{"formula": "SrAlSiH", "sg": "P3m1", "xc": "r²SCAN", "crystallographic density D_x [g cm⁻³]": 3.12, "decomposition energy ΔE_d (compound minus competing phases) [meV/atom]": -54, "cohesive energy [eV per atom]": 3.62}
{"formula": "beta-mercuric iodate", "xc": "r²SCAN+rVV10", "crystallographic density D_x [g cm⁻³]": 6.40, "cohesive energy [eV per atom]": 2.67}
{"formula": "BaGeAs2", "sg": "I-42d", "xc": "r²SCAN+rVV10", "crystallographic density D_x [g cm⁻³]": 5.35, "decomposition energy ΔE_d (compound minus competing phases) [meV/atom]": 43, "cohesive energy [eV per atom]": 3.83}
{"formula": "TlAlF4 (thallium tetrafluoroaluminate)", "sg": "P4/mmm", "experiment": "density 6.09 g/cm³ (tetragonal)", "xc": "r²SCAN+rVV10", "crystallographic density D_x [g cm⁻³]": 6.19, "decomposition energy ΔE_d (compound minus competing phases) [meV/atom]": 10, "cohesive energy [eV per atom]": 4.89}
{"formula": "Ba2HoBiO6", "sg": "R-3", "xc": "r²SCAN", "crystallographic density D_x [g cm⁻³]": 7.84, "decomposition energy ΔE_d (compound minus competing phases) [meV/atom]": -94}
{"formula": "Tl2HgSnS4", "sg": "I-42m", "experiment": "density 6.876 g/cm³ (tetragonal, calculated from X-ray cell)", "xc": "r²SCAN", "crystallographic density D_x [g cm⁻³]": 6.74, "decomposition energy ΔE_d (compound minus competing phases) [meV/atom]": 16, "cohesive energy [eV per atom]": 2.89}
{"formula": "K4Ba2Bi2O", "sg": "I4/mmm", "xc": "r²SCAN+rVV10", "crystallographic density D_x [g cm⁻³]": 4.74, "decomposition energy ΔE_d (compound minus competing phases) [meV/atom]": 4, "cohesive energy [eV per atom]": 2.95}
{"formula": "NaSiO", "sg": "P-3m1", "xc": "rev-vdW-DF2", "crystallographic density D_x [g cm⁻³]": 2.38, "decomposition energy ΔE_d (compound minus competing phases) [meV/atom]": 182}
{"formula": "BaZn3S4", "sg": "I-4m2", "xc": "r²SCAN", "crystallographic density D_x [g cm⁻³]": 4.43, "cohesive energy [eV per atom]": 3.56}
{"formula": "TaWSi4", "sg": "P4/mmm", "xc": "rev-vdW-DF2", "crystallographic density D_x [g cm⁻³]": 9.35, "decomposition energy ΔE_d (compound minus competing phases) [meV/atom]": 32, "electronic DOS g(E_F) [per eV per atom]": 0.20}
{"formula": "SmBiNb2O8", "sg": "C2", "xc": "r²SCAN", "crystallographic density D_x [g cm⁻³]": 7.13, "decomposition energy ΔE_d (compound minus competing phases) [meV/atom]": 10}
{"formula": "Ca3PbTi4O12", "sg": "Pm", "xc": "r²SCAN+rVV10", "crystallographic density D_x [g cm⁻³]": 5.18, "decomposition energy ΔE_d (compound minus competing phases) [meV/atom]": 17, "cohesive energy [eV per atom]": 6.45}
{"formula": "SrCdZnP2", "sg": "P21/m", "xc": "r²SCAN", "crystallographic density D_x [g cm⁻³]": 4.89, "decomposition energy ΔE_d (compound minus competing phases) [meV/atom]": 15, "cohesive energy [eV per atom]": 3.00}
{"formula": "PClF2", "sg": "P2_1/m", "xc": "r²SCAN+rVV10", "crystallographic density D_x [g cm⁻³]": 2.19, "decomposition energy ΔE_d (compound minus competing phases) [meV/atom]": 47, "cohesive energy [eV per atom]": 3.60}
{"formula": "LiTlTe", "sg": "Pnma", "xc": "r²SCAN+rVV10", "crystallographic density D_x [g cm⁻³]": 6.93, "decomposition energy ΔE_d (compound minus competing phases) [meV/atom]": 17, "cohesive energy [eV per atom]": 2.90}
{"formula": "ReCoP2", "sg": "P63/mmc", "xc": "r²SCAN", "crystallographic density D_x [g cm⁻³]": 9.91, "decomposition energy ΔE_d (compound minus competing phases) [meV/atom]": 79, "cohesive energy [eV per atom]": 5.13, "electronic DOS g(E_F) [per eV per atom]": 0.43}